- monoclinic ZrO2(-111) hydroxylated to 4.5 bridged OH groups/nm², surface Zr atom (bonded to 6 O, and to O of the adsorbate; 1.6 Å below the adsorbate-free surface's top heavy atom) beside reacted tBuCOOH (split into C5H9O2 (on Zr) and H (on O)), adsorbed at an areal density of 0.75/nm²: PBEsol ΔSCF on r2SCAN+rVV10 geometries (remark: its lab check passed, but had no case like this; other products may be lower; less sure for a transition metal in a compound) Zr 3d5/2 BE shift from the substrate signal -0.02 eV